r2SCAN with HSE06 band edges run on zircon-type O4ScV, Cr atom occupying a Sc lattice site (Cr_Sc) finished: E_CBM - E(0/−) = 0.37 eV